First-principles data

1. wurtzite zinc oxide (No. 186), spin-paired calculation: r2SCAN meta-GGA calculated band gap 1.24 eV [expt.: ZnO (wurtzite, P63mc): band gap = 3.37 eV]
2. K3Hg(NO2)4(NO3) (No. 62): HSE06 hybrid DFT calculated band gap 4.22 eV